Simulation summary

Q: What does Boltzmann equation in r2SCAN give for MgZn2BeO4 (space group I-42m)?
A: The off-diagonal share of the lattice thermal conductivity at room temperature from r2SCAN Boltzmann transport is 1.00 %, the lattice thermal conductivity anisotropy ratio κ_max/κ_min at room temperature (BTE, r2SCAN) is 1.15, the lattice contribution to the thermal conductivity along the least conducting axis at room temperature, calculated by solving the BTE with the r²SCAN functional is 26.18 W/(m·K), the mean relative phonon linewidth at room temperature (BTE, r2SCAN) is 0.70 % and the Tr(κL)/3 (r2SCAN, T = 300 K) is 28.8 W/(m·K).

Q: What does Boltzmann equation in r2SCAN+rVV10 give for chalcopyrite GaAgTe2?
A: The off-diagonal share of the lattice thermal conductivity at room temperature from r2SCAN Boltzmann transport is 5.92 %, the r2SCAN+rVV10 anisotropy ratio (max/min) of the lattice thermal conductivity at room temperature is 1.02, the smallest principal value of the lattice thermal conductivity tensor at room temperature from r²SCAN with van der Waals interactions is 1.50 W/(m·K), the mode-averaged phonon linewidth normalized by frequency at room temperature in r2SCAN with van der Waals corrections is 3.3 % and the average κL at room temperature (BTE, r2SCAN) is 1.53 W/(m·K).
Measurements on it find a thermal conductivity of 1 W/(m K) (chalcopyrite, 300 K).